Computed values

Ca3HfZr2Sb6 (Cm); r2SCAN+rVV10; density of states within about 0.4 eV of the Fermi level: 0.280 states/eV per atom
RhInSn (Ima2); optB88-vdW; density of states within about 0.4 eV of the Fermi level: 0.473 states/eV per atom
NiP2 (nickel diphosphide) (P2_1/c); SCAN; density of states within about 0.4 eV of the Fermi level: 0.198 states/eV per atom
B2 AlCo; r2SCAN+SOC (remark: doubtful); density of states within about 0.4 eV of the Fermi level: 0.457 states/eV per atom